DFT results

formula & space group & case & functional & remark & result & lab value \\
\hline
Li2HfN2 & P-3m1 & (10-11) surface, 7.5 Å film & DFT-PBE & - & mean nearest-neighbour distance 1.941 Å; film thickness (nucleus to nucleus) 8.822 Å; separation of the closest pair of atoms 1.834 Å & - \\
ε-titanium monoxide & - & Pb(Ti) center (6-fold site), 16.7% Pb substitution & DFT-PBEsol & - & unit-cell parameter a 5.024 Å; c-axis length 3.218 Å; avg. dopant–NN distance (6 neighbors) 2.493 Å; lattice volume change on a per-atom basis 16.50 % & - \\
arsenolamprite (arsenic) & - & 2D slab, layer count 2 & PBE+D3(BJ) & - & ionization potential 4.16 eV & - \\
HfZr2N3 (hafnium zirconium nitride) & I4/mmm & - & DFT-PBEsol & - & calculated energy band gap 0.00 eV & - \\
AlBiO3 (aluminum bismuth oxide) & R-3 & (11-20) surface plane, 10.1 Å thick layer & PBE+D3(BJ) & - & electron affinity χ 3.41 eV & - \\
SnGeSTe & Cm & - & PET-MAD-S 1.6 (machine-learned potential) & - & Voigt–Reuss–Hill shear modulus 14.97 GPa; VRH Young's modulus 37.06 GPa; ν_H 0.238; longitudinal sound velocity v_l (polycrystalline) 2.877 km/s; polycrystalline shear wave velocity 1.687 km/s; Debye temperature Θ_D from the average sound velocity 184.0 K & - \\
ordered Ga0.75Al0.25As & P3m1 & (11-20) surface plane, 4.1 Å thick layer & DFT-PBEsol & - & calculated energy band gap 1.88 eV & Ga0.75Al0.25As (alloy, F-43m): band gap 1.81 eV (film, 300 K, direct, reflectivity) \\
theta-alumina & - & (110) surface plane, 11.3 Å thick layer & PET-MAD-S 1.6 (machine-learned potential) & - & specific surface energy 2.48 J/m² & Al2O3 (phase not stated): mean surface energy 0.905 J/m² (face) \\
TaMoS2Se2 & P-6m2 & P substituting for S, 1 in 8 & vdW-DF-cx & - & DOS near E_F (about ±0.4 eV) 0.397 states/eV per atom & - \\
tungsten sulfoselenide & - & 2D slab & DFT (LDA) & doubtful & ionization potential 5.71 eV & - \\
Cd3In & Immm & - & PET-OMAD-S (machine-learned potential) & - & formation energy from the elements 0.03 eV per atom & - \\
Ag3TaS2Te2 & Cmm2 & - & DFT (LDA) & - & cell volume per atom 27.3 Å3/atom & - \\